{"compound": "clean Ru(0001)", "system": "surface Ru atom (bonded to 9 Ru, and to Ru of the adsorbate; level with the adsorbate-free surface's top heavy atom; one of 2 alike) beside reacted (benzene)(1,3-cyclohexadiene)ruthenium (split into C12H13Ru (on Ru) and H (on Ru)), surface coverage 0.99 nm⁻²", "method": "RPBE ΔSCF on r2SCAN+rVV10 geometries", "remark": "its lab check passed, but had no case like this; other products may be lower", "core-level Ru 3d5/2 binding energy (from the Fermi level, calibrated to one measured line) [eV]": 279.66, "core-level Ru 3d5/2 binding-energy shift (relative to the substrate's own line) [eV]": -0.34}